- CsIBr2 (cesium dibromoiodide) in R-3m, #166: rev-vdW-DF2 mass density 4.50 g/cm^3, decomposition energy (negative if stable) -40 meV/atom [expt.: CsIBr2 (Pnma): density = 4.25 g/cm³ (298 K)]
- cesium palladium hydride CsPdH in Cmcm, #63: r2SCAN mass density 5.01 g/cm^3, decomposition energy (negative if stable) -40 meV/atom, atomization energy per atom 2.67 eV per atom
- KSr2Cu2 in P-6m2: r2SCAN mass density 2.93 g/cm^3, decomposition energy (negative if stable) 21 meV/atom, atomization energy per atom 2.49 eV per atom, DOS at E_F 0.57 per eV per atom
- palladium indium tin sulfide Pd3InSnS2 in R-3m, #166: r2SCAN mass density 7.68 g/cm^3, decomposition energy (negative if stable) 104 meV/atom, atomization energy per atom 3.90 eV per atom, DOS at E_F 0.49 per eV per atom
- CaThBe2Si2 in Pmma, no spin: r2SCAN mass density 5.04 g/cm^3, atomization energy per atom 4.67 eV per atom, DOS at E_F 0.422 per eV per atom
- ZrIrSi in Pnma: r2SCAN mass density 10.75 g/cm^3, atomization energy per atom 7.03 eV per atom, DOS at E_F 0.56 per eV per atom
- rubidium thallium fluoride RbTlF4 in Pbcm, #57: r2SCAN mass density 5.58 g/cm^3, decomposition energy (negative if stable) -2 meV/atom, atomization energy per atom 3.46 eV per atom [expt.: RbTlF4 (Pca21): density = 5.77 g/cm³ (measured density)]
- NaSi2P3 in Cc, #9: r2SCAN+rVV10 mass density 2.36 g/cm^3, atomization energy per atom 3.80 eV per atom
- magnesium beryllium boride MgBeB4 in Cmmm, #65: r2SCAN mass density 2.55 g/cm^3, decomposition energy (negative if stable) 63 meV/atom, atomization energy per atom 5.13 eV per atom, DOS at E_F 0.12 per eV per atom
- NbMoN in P4/nmm: r2SCAN mass density 9.05 g/cm^3, decomposition energy (negative if stable) -5 meV/atom, atomization energy per atom 6.51 eV per atom, DOS at E_F 0.27 per eV per atom
- HfSe3 (hafnium triselenide) in P21/m, #11: r2SCAN+rVV10 mass density 7.30 g/cm^3, decomposition energy (negative if stable) -14 meV/atom, atomization energy per atom 4.87 eV per atom
- YOsH6 in I-4m2: r2SCAN mass density 5.68 g/cm^3, decomposition energy (negative if stable) 186 meV/atom, atomization energy per atom 3.53 eV per atom, DOS at E_F 0.03 per eV per atom
- Pd2AuIn in I4/mmm: r2SCAN mass density 13.08 g/cm^3, decomposition energy (negative if stable) 15 meV/atom, atomization energy per atom 3.97 eV per atom, DOS at E_F 0.27 per eV per atom
- PaRhP in P63/mmc: r2SCAN mass density 11.04 g/cm^3, decomposition energy (negative if stable) 52 meV/atom, atomization energy per atom 6.28 eV per atom, DOS at E_F 1.11 per eV per atom
- technetium hydride TcH2 in Fm-3m, #225: r2SCAN mass density 8.24 g/cm^3, atomization energy per atom 3.48 eV per atom, DOS at E_F 0.443 per eV per atom
- Ti2AlC MAX phase in P63/mmc: r2SCAN+rVV10 mass density 4.06 g/cm^3, decomposition energy (negative if stable) -11 meV/atom, atomization energy per atom 6.12 eV per atom, DOS at E_F 0.31 per eV per atom [expt.: density = 4.11 g/cm³]